ωB97X-D3(BJ) predicts that gaseous W(SiClF2)Cl4 has a μ_tot of 0.97 D.

ωB97M-V without VV10//ωB97X-D3(BJ) predicts that gaseous MoCl4(NCMe)2 (name: bis(acetonitrile)tetrachloromolybdenum) has a μ_tot of 0.01 D.

scalar-relativistic r2SCAN gives a pair of neutral Ca and Sn atoms in vacuum (lowest state found, a positive value means Sn is the positive end of the dipole) a μ at 0.6 Å separation of -3.76 D, a μ at 0.7 Å separation of -2.35 D, a μ at 0.8 Å separation of -1.79 D, a μ at 0.9 Å separation of -2.00 D, a μ at 1 Å separation of -4.85 D and a μ at 1.1 Å separation of -5.52 D.

PBE0-D3(BJ) predicts that gaseous BMe2(nPr) has a molecular dipole of 0.07 D, a highest occupied molecular orbital (HOMO) energy of -8.09 eV, a computed HOMO–LUMO gap of 7.87 eV, an E_ZPE of 446.7 kJ/mol, a standard molar entropy at 298 K of 389 J/(mol K) and a harmonic frequency of the strongest IR band of 1328 cm⁻¹.

PBE0-D3(BJ) predicts that gaseous InF3(PMe3) has a molecular dipole of 9.28 D, a highest occupied molecular orbital (HOMO) energy of -8.53 eV, a computed HOMO–LUMO gap of 7.38 eV, an E_ZPE of 313.5 kJ/mol, a standard molar entropy at 298 K of 491 J/(mol K) and a harmonic frequency of the strongest IR band of 576 cm⁻¹.

scalar-relativistic r2SCAN predicts that a pair of neutral Si and As atoms in vacuum (lowest state found, a positive value means As is the positive end of the dipole) has a μ at 0.2 Å separation of -0.21 D, a μ at 0.25 Å separation of 0.00 D, a μ at 0.3 Å separation of -0.98 D, a μ at 0.35 Å separation of -2.01 D, a μ at 0.4 Å separation of -0.31 D and a μ at 0.45 Å separation of -0.36 D.

ωB97X-D3(BJ) gives gaseous Hf(N(CH3)2)F3 a μ_tot of 2.83 D.

ωB97M-V without VV10//ωB97X-D3(BJ) predicts that gaseous TeF (name: tellurium monofluoride) has a μ_tot of 2.07 D.

ωB97M-V without VV10//ωB97X-D3(BJ) predicts that gaseous HfCl2(NH2) (name: amidodichlorohafnium) has a μ_tot of 2.45 D.

scalar-relativistic r2SCAN predicts that a pair of neutral Mn and Au atoms in vacuum (lowest state found, a positive value means Au is the positive end of the dipole) has a μ at 1.3 Å separation of 1.13 D, a μ at 1.4 Å separation of 0.30 D, a μ at 1.5 Å separation of -0.03 D, a μ at 1.6 Å separation of -0.08 D, a μ at 1.8 Å separation of -0.48 D and a μ at 2 Å separation of -0.95 D.

scalar-relativistic r2SCAN predicts that a pair of neutral Li and K atoms in vacuum (lowest state found, a positive value means K is the positive end of the dipole) has a μ at 0.6 Å separation of 1.39 D, a μ at 0.7 Å separation of 4.12 D, a μ at 0.8 Å separation of 4.64 D, a μ at 0.9 Å separation of 4.75 D, a μ at 1 Å separation of 4.66 D and a μ at 1.1 Å separation of 4.49 D.

ωB97M-V without VV10//ωB97X-D3(BJ) predicts that gaseous AlEt3 (name: triethylaluminium) has a μ_tot of 0.01 D.

ωB97M-V without VV10//ωB97X-D3(BJ) gives gaseous SnCl(NMe2) (name: chloro(dimethylamido)tin) a μ_tot of 3.12 D.

PBE0-D3(BJ) predicts that gaseous GeMe3(NH2) has a molecular dipole of 1.03 D, a highest occupied molecular orbital (HOMO) energy of -6.87 eV, a computed HOMO–LUMO gap of 6.52 eV, an E_ZPE of 355.6 kJ/mol, a standard molar entropy at 298 K of 394 J/(mol K) and a harmonic frequency of the strongest IR band of 839 cm⁻¹.

ωB97M-V without VV10//ωB97X-D3(BJ) predicts that gaseous AsO2Cl (name: chlorodioxoarsenic) has a μ_tot of 1.98 D.

ωB97M-V without VV10//ωB97X-D3(BJ) predicts that gaseous SiF2(OSiMe3) (name: difluoro(trimethylsiloxo)silicon) has a μ_tot of 2.61 D.

scalar-relativistic r2SCAN predicts that a pair of neutral S and Ga atoms in vacuum (lowest state found, a positive value means Ga is the positive end of the dipole) has a μ at 1.1 Å separation of 0.02 D, a μ at 1.2 Å separation of 0.28 D, a μ at 1.3 Å separation of 0.60 D, a μ at 1.4 Å separation of 0.94 D, a μ at 1.5 Å separation of 1.31 D and a μ at 1.6 Å separation of 1.67 D.

scalar-relativistic r2SCAN gives a pair of neutral F and Ni atoms in vacuum (lowest state found, a positive value means Ni is the positive end of the dipole) a μ at 0.9 Å separation of -2.07 D, a μ at 1 Å separation of -1.10 D, a μ at 1.1 Å separation of -0.10 D, a μ at 1.2 Å separation of 0.83 D, a μ at 1.3 Å separation of 1.63 D and a μ at 1.4 Å separation of 2.29 D.

ωB97M-V without VV10//ωB97X-D3(BJ) predicts that gaseous BCl(NEt2) (name: chloro(diethylamido)boron) has a μ_tot of 3.01 D.

scalar-relativistic r2SCAN gives an isolated pair of neutral Co and Sn atoms (lowest electronic state found, positive if the Sn end is positive) a μ at 1.3 Å separation of -0.57 D, a μ at 1.4 Å separation of 0.66 D, a μ at 1.5 Å separation of 0.19 D, a μ at 1.6 Å separation of -0.21 D, a μ at 1.8 Å separation of -0.56 D and a μ at 2 Å separation of -0.71 D.

PBE0-D3(BJ) predicts that gaseous InH2(OMe) has a molecular dipole of 1.66 D, a highest occupied molecular orbital (HOMO) energy of -7.33 eV, a computed HOMO–LUMO gap of 5.77 eV, an E_ZPE of 138.8 kJ/mol, a standard molar entropy at 298 K of 317 J/(mol K) and a harmonic frequency of the strongest IR band of 516 cm⁻¹.

ωB97M-V without VV10//ωB97X-D3(BJ) predicts that gaseous SiF2ClI (name: chlorodifluoroiodosilane) has a μ_tot of 1.06 D.

scalar-relativistic r2SCAN gives a pair of neutral Be and Cl atoms in vacuum (lowest state found, a positive value means Cl is the positive end of the dipole) a μ at 0.07 Å separation of 2.50 D, a μ at 0.1 Å separation of 3.05 D, a μ at 0.125 Å separation of 3.14 D, a μ at 0.15 Å separation of 3.34 D, a μ at 0.2 Å separation of 3.58 D and a μ at 0.25 Å separation of 3.46 D.

scalar-relativistic r2SCAN predicts that a pair of neutral Ru and Rh atoms in vacuum (lowest state found, a positive value means Rh is the positive end of the dipole) has a μ at 0.7 Å separation of -1.10 D, a μ at 0.8 Å separation of -1.09 D, a μ at 0.9 Å separation of -1.15 D, a μ at 1 Å separation of -0.81 D, a μ at 1.1 Å separation of -0.34 D and a μ at 1.2 Å separation of -0.31 D.

ωB97M-V without VV10//ωB97X-D3(BJ) predicts that gaseous MoOCl(NH2) (name: amidochlorooxomolybdenum) (remark: a ground state's spin is unsure) has a μ_tot of 3.35 D.

PBE0-D3(BJ) predicts that gaseous Mo(O)Et4 has a molecular dipole of 2.27 D, a highest occupied molecular orbital (HOMO) energy of -6.65 eV, a computed HOMO–LUMO gap of 4.61 eV, an E_ZPE of 689.5 kJ/mol, a standard molar entropy at 298 K of 515 J/(mol K) and a harmonic frequency of the strongest IR band of 1024 cm⁻¹.

PBE0-D3(BJ) predicts that gaseous [Mg(NiPr2)2]2 has a molecular dipole of 1.90 D, a highest occupied molecular orbital (HOMO) energy of -4.84 eV, a computed HOMO–LUMO gap of 4.53 eV, an E_ZPE of 2045.4 kJ/mol, a standard molar entropy at 298 K of 976 J/(mol K) and a harmonic frequency of the strongest IR band of 3104 cm⁻¹.

ωB97X-D3(BJ) predicts that gaseous Ru(OSiH2OSiH2CH2CH3)Cp(CO)2 has a μ_tot of 5.38 D.

ωB97X-D3(BJ) predicts that gaseous MoO2(SiCl2I)I (remark: a species has a lower, rearranged form) has a μ_tot of 1.98 D.

PBE0-D3(BJ) gives gaseous [GaFCl2]2 a molecular dipole of 0.00 D, a highest occupied molecular orbital (HOMO) energy of -9.69 eV, a computed HOMO–LUMO gap of 7.47 eV, an E_ZPE of 28.8 kJ/mol, a standard molar entropy at 298 K of 455 J/(mol K) and a harmonic frequency of the strongest IR band of 466 cm⁻¹.

ωB97M-V without VV10//ωB97X-D3(BJ) predicts that gaseous TiCpH (name: (cyclopentadienyl)hydridotitanium) has a μ_tot of 2.55 D.

PBE0-D3(BJ) gives gaseous AlCl2(OAc) a molecular dipole of 4.61 D, a highest occupied molecular orbital (HOMO) energy of -9.00 eV, a computed HOMO–LUMO gap of 7.70 eV, an E_ZPE of 146.5 kJ/mol, a standard molar entropy at 298 K of 389 J/(mol K) and a harmonic frequency of the strongest IR band of 1555 cm⁻¹.